Crystal & Symmetry & Case & Method & Result \\
\hline
α-quartz silicon dioxide & P3$_2$21, No. 154 & pair made of Mg on the Si site and an O vacancy, charge -1, spin 1/2, about C1 symmetry, nucleus: O with 2 Si at 1.61 Å, 1.61 Å from the atom with the most spin & HSE06 & isotropic ¹⁷O hyperfine constant A$_{iso}$ -79.9 MHz; b(¹⁷O) in A∥ = a + 2b -8.06 MHz; ¹⁷O quadrupolar coupling constant C$_Q$ -5.51 MHz; asymmetry of the EFG tensor 0.06; ∫(ρ↑ − ρ↓) dV over the atom's Voronoi cell 0.054 electrons; local s-channel spin population (PAW-sphere projection) 0.009 electrons \\
monoclinic ZrO2 & P21/c & vacancy of O next to a vacancy of O, charge +1, spin 1/2, on the O site with 4 Zr at a mean 2.21 Å and the O site with 3 Zr at a mean 2.09 Å, about C1 symmetry, nucleus: O with 3 Zr at 2.06 to 2.12 Å, 3.63 Å from the atom with the most spin & HSE06 & isotropic ¹⁷O hyperfine constant A$_{iso}$ -7.32 MHz; b(¹⁷O) in A∥ = a + 2b -2.74 MHz; ¹⁷O quadrupolar coupling constant C$_Q$ 0.75 MHz; asymmetry of the EFG tensor 0.70; ∫(ρ↑ − ρ↓) dV over the atom's Voronoi cell 0.039 electrons; local s-channel spin population (PAW-sphere projection) 0.001 electrons \\
alpha-aluminum oxide & R$\bar{3}$c, No. 167 & pair made of Si on the Al site and an O vacancy, charge -2, spin 1/2, about C1 symmetry, nucleus: O with 3 Al at 1.76 to 1.83 Å, 2.74 Å from the atom with the most spin & PBEsol on HSE06 geometries & isotropic ¹⁷O hyperfine constant A$_{iso}$ -54.9 MHz; b(¹⁷O) in A∥ = a + 2b -7.73 MHz; ¹⁷O quadrupolar coupling constant C$_Q$ 2.74 MHz; ∫(ρ↑ − ρ↓) dV over the atom's Voronoi cell 0.069 electrons \\
zinc(II) oxide & - & Ni on the Zn site, charge +1, spin 3/2, about C3v symmetry, nucleus: O with 4 Zn at 1.96 to 1.98 Å, 4.94 Å from the atom with the most spin, mean of 3 alike & PBEsol on HSE06 geometries & isotropic ¹⁷O hyperfine constant A$_{iso}$ -0.60 MHz; b(¹⁷O) in A∥ = a + 2b -0.50 MHz; ¹⁷O quadrupolar coupling constant C$_Q$ -0.35 MHz; ∫(ρ↑ − ρ↓) dV over the atom's Voronoi cell 0.008 electrons \\